* tetragonal molybdenum(IV) oxide (110) surface, 6.5 Å thick: HISS net moment 0.67 μB per atom